DFT results

| Compound | Case | Method | Remark | Result |
|---|---|---|---|---|
| Sn–Au pair (neutral atoms, isolated) | most stable electronic state found, E = 0 for the dissociated atoms | scalar-relativistic LDA | not checked against measurements | interaction energy at a separation of 0.4 Å 8558.6 eV; interaction energy at a separation of 0.45 Å 5963.5 eV; interaction energy at a separation of 0.5 Å 4300.8 eV; interaction energy at a separation of 0.6 Å 2398.2 eV; interaction energy at a separation of 0.7 Å 1382.0 eV; interaction energy at a separation of 0.8 Å 818.7 eV |
| O–Cr pair (neutral atoms, isolated) | most stable electronic state found, E = 0 for the dissociated atoms | scalar-relativistic MP2 | not checked against measurements | interaction energy at a separation of 0.4 Å 815.6 eV; interaction energy at a separation of 0.45 Å 590.7 eV; interaction energy at a separation of 0.5 Å 425.4 eV; interaction energy at a separation of 0.6 Å 218.5 eV; interaction energy at a separation of 0.7 Å 115.5 eV; interaction energy at a separation of 0.8 Å 62.72 eV |
| an isolated pair of neutral As and Ba atoms | lowest electronic state found, relative to the separate atoms | scalar-relativistic LDA | not checked against measurements | interaction energy at a separation of 2.2 Å -1.211 eV; interaction energy at a separation of 2.4 Å -2.297 eV |
| Xe–Os pair (neutral atoms, isolated) | most stable electronic state found, E = 0 for the dissociated atoms | scalar-relativistic LDA | not checked against measurements; lacks spin-orbit coupling, which matters here | interaction energy at a separation of 2 Å 3.291 eV; interaction energy at a separation of 2.2 Å 0.748 eV; interaction energy at a separation of 2.4 Å 0.041 eV; interaction energy at a separation of 2.6 Å -0.064 eV; interaction energy at a separation of 2.8 Å -0.199 eV; interaction energy at a separation of 3 Å -0.218 eV |
| Rb–Cd pair (neutral atoms, isolated) | most stable electronic state found, E = 0 for the dissociated atoms | scalar-relativistic ωB97M-V | not checked against measurements | interaction energy at a separation of 0.7 Å 895.2 eV; interaction energy at a separation of 0.8 Å 547.0 eV; interaction energy at a separation of 0.9 Å 335.0 eV; interaction energy at a separation of 1 Å 210.5 eV; interaction energy at a separation of 1.1 Å 136.6 eV; interaction energy at a separation of 1.2 Å 91.25 eV |
| He–Cl pair (neutral atoms, isolated) | most stable electronic state found, E = 0 for the dissociated atoms | scalar-relativistic LDA | not checked against measurements | interaction energy at a separation of 0.05 Å 7008.5 eV; interaction energy at a separation of 0.07 Å 4487.1 eV; interaction energy at a separation of 0.1 Å 2681.9 eV; interaction energy at a separation of 0.125 Å 1891.9 eV; interaction energy at a separation of 0.15 Å 1401.9 eV; interaction energy at a separation of 0.2 Å 856.9 eV |
| O–Te pair (neutral atoms, isolated) | most stable electronic state found, E = 0 for the dissociated atoms | scalar-relativistic Hartree-Fock | not checked against measurements | interaction energy at a separation of 0.5 Å 853.8 eV; interaction energy at a separation of 0.6 Å 483.3 eV; interaction energy at a separation of 0.7 Å 288.5 eV; interaction energy at a separation of 0.8 Å 181.4 eV; interaction energy at a separation of 0.9 Å 117.3 eV; interaction energy at a separation of 1 Å 72.56 eV |
| Na–Ru pair (neutral atoms, isolated) | most stable electronic state found, E = 0 for the dissociated atoms | scalar-relativistic ωB97M-V | not checked against measurements | interaction energy at a separation of 0.5 Å 955.1 eV; interaction energy at a separation of 0.6 Å 525.6 eV; interaction energy at a separation of 0.7 Å 311.8 eV; interaction energy at a separation of 0.8 Å 195.5 eV; interaction energy at a separation of 0.9 Å 126.6 eV; interaction energy at a separation of 1 Å 82.39 eV |